First-principles data

PtGeSe (space group Pca21) by r2SCAN+SOC (remark: The undoped crystal's own electrons and holes change the coefficient by 10 μV/K or more up to 10¹⁸ per cm³ at 600 K and up to 10¹⁹ at 900 K, and the second set's often at heavier doping and lower temperature too. Those values, of which some even have their sign reversed, hang on the gap, and on giving electrons and holes the same relaxation time. r2SCAN usually makes a gap too narrow. HSE06 gives these bands a gap of 0.86 eV) -> Seebeck coefficient Sa of the undoped material at room temperature -271 μV/K, Seebeck coefficient Sa of the undoped material at 600 K -152 μV/K, Seebeck coefficient Sa of the undoped material at 900 K -109 μV/K, thermopower S (undoped, b direction, 300 K) 12 μV/K, thermopower S (undoped, b direction, 600 K) -3 μV/K, thermopower S (undoped, b direction, 900 K) -18 μV/K